Calculations on zinc blende gallium nitride with DFT-HSE06 (remark: or more) yield a smallest HSE06 direct gap between the first and second conduction bands near the band edge of 3 eV and a minimum direct CB1–CB2 splitting near the CBM (HSE06, up to 5 eV) of 5.00 eV.